First-principles data

Be2 Tl1 Zr2 [P4/mbm]; DFT (r2SCAN); ρ_calc 8.01 g/cm^3; energy above the lowest-energy combination of other phases 37 meV atom⁻¹; E_coh 4.45 eV/atom; D(E_F) 0.38 per eV per atom
Ac1 Pd2 Sn2 [Fddd]; DFT (r2SCAN); ρ_calc 9.16 g/cm^3; energy above the lowest-energy combination of other phases 66 meV atom⁻¹; E_coh 4.45 eV/atom; D(E_F) 0.52 per eV per atom
Ge1 In2 Ni1 O6 [P21/c]; r2SCAN+U; ρ_calc 7.24 g/cm^3; energy above the lowest-energy combination of other phases 51 meV atom⁻¹
La2 O5 Sr2 [Cmcm]; DFT (r2SCAN); ρ_calc 5.62 g/cm^3; energy above the lowest-energy combination of other phases 57 meV atom⁻¹; E_coh 6.16 eV/atom
Sc5Si2Sb2 [Cmce]; r2SCAN+rVV10; ρ_calc 4.54 g/cm^3; energy above the lowest-energy combination of other phases -29 meV atom⁻¹; E_coh 5.03 eV/atom; D(E_F) 0.73 per eV per atom
Al2 Ge1 Mn3 [Cmmm]; DFT (r2SCAN); ρ_calc 5.81 g/cm^3; energy above the lowest-energy combination of other phases 20 meV atom⁻¹; E_coh 3.71 eV/atom; D(E_F) 0.42 per eV per atom
As1 K1 Zn1 [P63/mmc]; r2SCAN+rVV10; ρ_calc 3.88 g/cm^3; energy above the lowest-energy combination of other phases -101 meV atom⁻¹; E_coh 2.48 eV/atom
Li3CrO4 [Pmn21]; r2SCAN+U; ρ_calc 2.73 g/cm^3; energy above the lowest-energy combination of other phases -39 meV atom⁻¹